Computed values

## Hf3S2Se3Te3Zr (space group Cm, monoclinic)
r2SCAN meta-GGA results
calculated E_gap: 0.00 eV